In(CH3)3 adsorbed on the clean In<sub>0.5</sub>Ga<sub>0.5</sub>As(110) surface, molecular adsorption, coverage 0.69 nm⁻² by r2SCAN+rVV10 (remark: partly dissociated, with a bond stretched by over 18%; the alloy is an ordered stand-in) => shortest bond from adsorbate In to surface As 2.68 Å, shortest bond from adsorbate C to surface Ga 2.02 Å, largest change in In-C bond length on adsorption 0.539 Å